First-principles data

Calculations on the vacancy-F pair (V_Si–F_i) in Si-I (charge -1, spin 1, about C3v symmetry, nucleus: Si with 3 Si at 2.33 to 2.36 Å, with the most spin, mean of 3 alike) with HSE06 (remark: the isotropic part lacks core polarization) yield a weakest principal silicon-29 hyperfine coupling of -218 MHz, a ²⁹Si principal hyperfine coupling constant (intermediate in magnitude) of -218 MHz and a ²⁹Si A-tensor eigenvalue of greatest magnitude of -276 MHz.
With HSE06, we obtain for C on N's site next to P on Si's site in beta-Si3N4 [P63/m] (charge -1, spin 1/2, on the N site with 3 Si at a mean 1.74 Å, about Cs symmetry, nucleus: Si with 4 N at 1.71 to 1.75 Å, 2.91 Å from the atom with the most spin, mean of 2 alike) (remark: this charge is never the stable one; the isotropic part lacks core polarization) a weakest principal silicon-29 hyperfine coupling of -11.4 MHz, a ²⁹Si principal hyperfine coupling constant (intermediate in magnitude) of -12.1 MHz and a ²⁹Si A-tensor eigenvalue of greatest magnitude of -13.1 MHz.
With HSE06, we obtain for the B-H pair (B_Si–H_i) in alpha-quartz SiO2 (charge -1, spin 1/2, about C1 symmetry, nucleus: Si with 4 O at 1.58 to 1.63 Å, 2.37 Å from the atom with the most spin) (remark: this charge is never the stable one; the isotropic part lacks core polarization) a weakest principal silicon-29 hyperfine coupling of 5.40 MHz, a ²⁹Si principal hyperfine coupling constant (intermediate in magnitude) of 6.83 MHz and a ²⁹Si A-tensor eigenvalue of greatest magnitude of 7.01 MHz.
With HSE06, we obtain for a N-on-O antisite (N_O) in orthorhombic Si2N2O [No. 36] (charge 0, spin 1/2, about Cs symmetry, nucleus: Si with 1 O at 1.62 Å and 3 N at 1.72 to 1.73 Å, 3.14 Å from the atom with the most spin, mean of 2 alike) (remark: the isotropic part lacks core polarization) a weakest principal silicon-29 hyperfine coupling of 0.31 MHz, a ²⁹Si principal hyperfine coupling constant (intermediate in magnitude) of 1.47 MHz and a ²⁹Si A-tensor eigenvalue of greatest magnitude of 1.66 MHz.
Calculations on the P-H pair (P_Si–H_i) in 4H-SiC [No. 186] (4H polytype, charge +1, spin 1/2, on the hexagonal site of Si, about C3v symmetry, nucleus: Si with 4 C at 1.87 to 1.92 Å, 3.15 Å from the atom with the most spin, mean of 6 alike) with HSE06 (remark: this charge is never the stable one; the isotropic part lacks core polarization) yield a weakest principal silicon-29 hyperfine coupling of -6.26 MHz, a ²⁹Si principal hyperfine coupling constant (intermediate in magnitude) of -6.67 MHz and a ²⁹Si A-tensor eigenvalue of greatest magnitude of -10.9 MHz.